Calculated properties

Task: estimate the r2SCAN on r2SCAN+rVV10 geometries result for a Cl atom (bonded to Hf, and to 2 Zr of the surface) of intact adsorbed HfCl4 on clean m-ZrO$_2$($\bar{1}$11) (adsorbed at an areal density of 0.75/nm²) (remark: partly dissociated, with a bond stretched by over 18%).
Answer: Bader charge of Cl (ground state) -0.73 e, Bader charge of Cl (with the core hole, counting its charge) 0.00 e and adsorbate's gain of Bader electrons with the core hole (which overstates the charge transfer) 0.19

Task: estimate the optB88-vdW//rev-vdW-DF2 result for the reaction Ru(cymene)* → Ru* + cymene* on Ru(0001) (cymene: p-cymene) (remark: the same calculation in rev-vdW-DF2 missed its lab check; the saddle has no imaginary mode on a rigid slab).
Answer: activation barrier from the adsorbed reactant 0.96 eV

Q: What does hybrid DFT (HSE06) give for an In dangling bond (backed by two As and one O) with added H near the interface of HfO2 on In-terminated InAs(001) (0.2 Å deep in InAs, from interface 1 at its cation-terminated top (001) face bordering HfO$_2$) (remark: one site in one model; a lower structure may be missing; not checked against measurements)?
A: The passivation reaction energy (negative if exothermic) exchanging atoms with H2 molecules (Fermi level at mid-gap of InAs) is 0.57 eV.

Q: What does r2SCAN+rVV10 give for one Bi atom on a free-standing graphene membrane with an O-substituted one-ring nanopore (6 C atoms missing, 6 rim atoms replaced by O) (remark: this method missed its lab check; the top is a crossing of two electronic states)?
A: The energy relative to the free atom (at the transition state for passing through) is 1.14 eV, the energy relative to bulk Bi (at the transition state for passing through) is 3.69 eV and the energy relative to an adatom on the pristine sheet (at the transition state for passing through) is 1.32 eV.

Q: What does hybrid DFT (HSE06) give for Cl interstitial migration in c-indium oxide (path: the lowest for long-range travel, charge -1) (remark: not checked against measurements)?
A: The migration barrier is 2.07 eV, the migration volume (positive if pressure raises the barrier) is -2.7 Å³, the slope of the migration barrier with tensile biaxial strain in the (001) plane (minimum over orientations) is -10 meV/%, the slope of the migration barrier with tensile biaxial strain in the (001) plane (maximum over orientations) is 107 meV/%, the slope of the migration barrier with tensile strain under uniaxial stress along [110] (minimum over orientations) is -36 meV/% and the slope of the migration barrier with tensile strain under uniaxial stress along [110] (maximum over orientations) is 57 meV/%.

Q: What does r2SCAN on r2SCAN+rVV10 geometries give for a C atom (bonded to 3 H and C; C-C 1.51 Å) of intact adsorbed acetone on bare W(110) slab (adsorbed at an areal density of 0.88/nm²)?
A: The Bader charge of C (ground state) is 0.01 e, the Bader charge of C (with the core hole, counting its charge) is -1.10 e and the adsorbate's gain of Bader electrons with the core hole (which overstates the charge transfer) is 0.46.

Q: What does scalar-relativistic Hartree-Fock give for an isolated pair of neutral Ne and I atoms (lowest electronic state found, relative to the separate atoms) (remark: not checked against measurements)?
A: The interaction energy (1.1 Å apart) is 58.94 eV, the interaction energy (1.2 Å apart) is 38.39 eV, the interaction energy (1.3 Å apart) is 25.77 eV, the interaction energy (1.4 Å apart) is 17.83 eV, the interaction energy (1.5 Å apart) is 12.65 eV and the interaction energy (1.6 Å apart) is 9.126 eV.

Task: estimate the r2SCAN+rVV10 result for a top Ni atom (originally bonded to 5 Cl) carrying 2 N2H4 on NiCl$_2$ (10$\bar{1}$4) surface (surface unit cell of 1.44 nm²).
Answer: Bader charge of the Ni atom 1.14 e, total Bader charge of the ligands 0.35 e, outward displacement of the Ni atom 0.37 Å, length of the Ni atom's shortest bond to the surface 2.38 Å and number of the Ni atom's remaining bonds to the surface 4

Q: What does DFT-PBEsol give for wz-GaN with a cation-site Sc concentration of 50% ((0001) epitaxial film, -3% biaxial strain, alloy modeled by one Ga$_{24}$Sc$_{24}$N$_{48}$ SQS) (remark: not checked against measurements)?
A: The electromechanical coupling kt² is 6.2 %.

Q: What does DFT-PBEsol give for Ca on Ga's site in beta-Ga2O3 in C2/m (octahedral Ga site, charge -1)?
A: The on-site force constant of Ca (softest direction) is 10.0 eV/Å², the on-site force constant of Ca (intermediate direction) is 15.2 eV/Å² and the on-site force constant of Ca (stiffest direction) is 16.4 eV/Å².

Q: What does DFT (r2SCAN) give for a free-standing 0.52 nm thick (100) film of NbAs in I41md (3 atomic layers) (remark: magnetic here, unlike the bulk, perhaps spuriously)?
A: The density of states at the Fermi level is 0.565 states/(eV atom).

Q: What does PBEsol on HSE06 geometries give for the Sn-In pair ($\mathrm{Sn_{Si}}$–$\mathrm{In_{Si}}$) in diamond cubic silicon in Fd$\bar{3}$m, No. 227 (S = 1/2 center, net charge 0, symmetry ~C3v)?
A: The net spin on all the In atoms is 0.10 electrons, the net spin on all the Si atoms is 0.72 electrons and the net spin on all the Sn atoms is 0.17 electrons.

Q: What does LC-ωPBE-D3(BJ)/SMD//B3LYP-D4 with no outer waters give for the aqueous conversion of [NiCl2(H2O)4]⁺ (octahedral, doublet) to [NiCl2(H2O)3]⁺ (square pyramidal, quartet) (liquid water as the balancing species) (remark: not checked against measurements; spin-contaminated)?
A: The standard Gibbs energy change at 25 °C is 38.0 kJ/mol.

Q: What does PBEsol on rescaled r2SCAN geometries give for a freestanding 1.86-nm-thick (111)-oriented thin film of Cu (copper) in Fm$\bar{3}$m, No. 225 (slab of 9 atomic layers, ordered F adlayer (9 atoms/nm²) on the top surface, 300 K, transport along [1$\bar{2}$1]) (remark: not checked against measurements)?
A: The ballistic conductance per width (Fermi level shifted by -0.2 eV) is 23.8 G₀/nm, the ballistic conductance per width (Fermi level shifted by -0.1 eV) is 24.0 G₀/nm, the ballistic conductance per width (Fermi level shifted by +0.1 eV) is 22.7 G₀/nm and the ballistic conductance per width (Fermi level shifted by +0.2 eV) is 22.4 G₀/nm.

Task: estimate the rev-vdW-DF2 result for the reaction MoCp(CO)2(NO)* → Mo(CO)2(NO)* + (Cp)* on Mo(321) (remark: this method missed its lab check; it probably has a faster way to split; only an estimate, as no saddle converged; further bonds break past the saddle).
Answer: activation barrier from the adsorbed reactant 1.34 eV and energy of the transition state relative to the gas-phase reactant -4.97 eV

Q: What does B2GP-PLYP-D3(BJ)//ωB97X-D3(BJ) give for the gas-phase ion-pair formation e⁻ + Si(nPr)Cl3 → Si(nPr)Cl2⁺ + Cl⁻ + e⁻ (remark: not checked against measurements)?
A: The thermochemical threshold energy at 0 K is 8.22 eV.

Task: estimate the rev-vdW-DF2 result for a single O dopant replacing a host atom 2.2 Å under the Ir(111) surface (oxygen relaxes away from the ideal site) (remark: this method missed its lab check on pure metals).
Answer: substitution energy (O taken from gaseous H2O minus H2, Ir returned to solid Ir) 3.72 eV and segregation energy (from the like site 4.4 Å deep, negative if this site is favored) -0.46 eV

Q: What does ωB97M-V//r2SCAN+rVV10 give for the etch step (*O)3SiCl + H2O(g) → (*O)3Si(OH) + HCl(g) (H2O replacing Cl) on Cl-covered α-cristobalite SiO$_2$(101), 4.9 Cl per nm² (surface unit cell of 1.63 nm²) (remark: r2SCAN+rVV10 missed its lab check on barriers; a higher saddle may lie on the way)?
A: The activation barrier (from the adsorbed state) is 0.96 eV, the transition-state energy (relative to the separated reactants) is 0.67 eV, the reverse barrier (from the adsorbed products) is 1.10 eV and the overall barrier (largest rise from any state to a later one, desorption included) is 0.96 eV.

Q: What does RPBE//rev-vdW-DF2 give for Al(C$_2$H$_5$)$_3$I* decomposition to Al(C$_2$H$_5$)$_2$I* + C$_2$H$_5$* on an Al-terminated γ-TiAl(110) slab (remark: this method puts whole depositions too far uphill)?
A: The reaction energy (each species adsorbed separately) is -0.20 eV.

Task: estimate the scalar-relativistic MP2 result for a pair of neutral Na and Cd atoms in vacuum (lowest-energy state found, with respect to the isolated atoms) (remark: not checked against measurements).
Answer: interaction energy (0.2 Å apart) 9638.9 eV, interaction energy (0.25 Å apart) 5922.4 eV, interaction energy (0.3 Å apart) 3893.1 eV, interaction energy (0.35 Å apart) 2711.4 eV, interaction energy (0.4 Å apart) 1949.5 eV and interaction energy (0.45 Å apart) 1411.3 eV

Q: What does detailed balance with unit sticking on rev-vdW-DF2 give for AlHI2 adsorbed on Al/Ir-terminated IrAl(110) (remark: this method missed its lab check on binding energies; a bond is so stretched that an adsorbate may be little more than its pieces; some starts fell apart, so it may be short-lived)?
A: The log10 of the desorption rate constant in s⁻¹ (200 °C) is -17.0, the log10 of the desorption rate constant in s⁻¹ (300 °C) is -11.1 and the log10 of the desorption rate constant in s⁻¹ (400 °C) is -7.0.

Task: estimate the ωB97M-V//ωB97X-D3(BJ) result for the dissociative (e,2e) reaction of gas-phase CFBrI$_2$ leading to neutral CBrI$_2$ and the F⁺ ion.
Answer: thermochemical threshold energy at 0 K 21.78 eV

Q: What does r2SCAN+rVV10 give for initially bare amorphous Al2O3, after adsorbing 14.4 HF per nm² (1.11 nm² cell) (remark: a rebuilt layer, which a real surface needn't reach; one patch of a glass that a learned potential made; the slab may be too thin)?
A: The number of broken back bonds in the cell is 18.

Task: estimate the DFT-PBEsol result for randomly placed interstitial C atoms in NiAl in Pm-3m (6.1 per 100 lattice sites, begun on the site that a learned potential chose) (remark: the interstitials may not be on their most stable site; many interstitials left their starting site).
Answer: typical distance from C to the nearest C 3.41 Å, typical distance from C to the nearest Al 2.03 Å, typical distance from C to the nearest Ni 1.83 Å, typical distance from Al to the nearest Al 2.80 Å, typical distance from Al to the nearest Ni 2.42 Å and typical distance from Ni to the nearest Ni 2.74 Å